Computed values

With GGA-PBEsol, we obtain for a film with its surfaces parallel to the (10$\bar{1}$0) planes of Mg$_{3}$Y$_{3}$Zn$_{2}$Al (thickness: approx. 13 Å, indexing: ordered cell) a calculated energy band gap of 0.0 eV.
With HSE, we obtain for the $\mathrm{Hg_{Al}}$ defect in rhombohedral CdAlAsSe (R3m) (site fraction 1/7) a substitution energy E$_{sub}$ of 2.6 eV.
With v2-sregTM, we obtain for hexagonal Ti$_{6}$AlAs$_{2}$ (P$\bar{6}$2m) a density of electronic states g(E) within roughly 0.4 eV on either side of the Fermi level of 0.597 states/eV per atom.
With SOGGA, we obtain for Ti5Rh4Pd (P4/mmm) a density of electronic states g(E) within roughly 0.2 eV on either side of the Fermi level of 1.212 states/eV per atom.